Calculations on orthorhombic silica (SiO₂) in Ama2, no. 40 (-1% biaxial strain in the (100) plane) with GLLB-SC yield an electron effective mass m* of 0.59 m₀. In the lab, SiO2 (amorphous) shows an electron mass of 0.5 m_e (film, tunnelling effective mass, thermally grown thin oxide, Fowler-Nordheim tunnelling).
With revPBE, we obtain for a sheet of HfSnSeS3 (-0.8% uniaxial strain in its plane, at right angles to a shortest lattice vector) (remark: doubtful: the gap is so narrow that the bands may be inverted) an electron effective mass m* of 0.33 m₀.
Calculations on tetragonal CsHINa in P4mm, no. 99 with WC yield an electron effective mass m* of 0.41 m₀.
Calculations on BaPbZr2O6 in Pmm2 with DFT-PBE yield an electron effective mass m* of 0.65 m₀.
Calculations on monoclinic GeHfN₈Si₄ in Pm, no. 6 with GFN1-xTB (tight binding) (remark: doubtful) yield an electron effective mass m* of 6.88 m₀.
With revPBE+D3, we obtain for orthorhombic GeO₄Sn in Pmn2₁, no. 31 (+0.5% uniaxial strain along [100]) an electron effective mass m* of 0.17 m₀.
Calculations on rhombohedral BaN₂Ni₂O₈ in R-3, no. 148 with DFT-PBEsol yield an electron effective mass m* of 6.59 m₀.
Calculations on SrTiN2 in P4/nmm (at 20 GPa) with DFT-PBEsol (remark: doubtful) yield an electron effective mass m* of 0.15 m₀.
With DFT-PBEsol, we obtain for paraelectric lithium niobate (at 8 GPa) an electron effective mass m* of 0.59 m₀.
Calculations on rhombohedral Cl₃Cs₂I₃Tl₂ in R3m, no. 160 (-1% biaxial strain in the (0001) plane) with DFT-PBEsol yield an electron effective mass m* of 0.21 m₀.
Calculations on monoclinic Al₂Ga₂O₈Sn in C2/m, no. 12 (+3% uniaxial strain along [001], other dimensions held) with revPBE yield an electron effective mass m* of 0.30 m₀.
Calculations on Hf3ZrO8 in P-4m2 (+0.75% biaxial strain in the (100) plane) with DFT-PBEsol yield an electron effective mass m* of 0.96 m₀.
Calculations on YScAlN3 in Imm2 with DFT-PBE (remark: doubtful) yield an electron effective mass m* of 0.30 m₀.
Calculations on Ruddlesden–Popper Ba₃O₇Zr₂ with DFT-PBEsol yield an electron effective mass m* of 0.51 m₀.
With PBE+D3(BJ), we obtain for InGaS2 in R3m an electron effective mass m* of 0.16 m₀.
Calculations on rhombohedral BaO₆SrZr₂ in R3m, no. 160 with DFT-PBEsol (remark: doubtful) yield an electron effective mass m* of 0.58 m₀.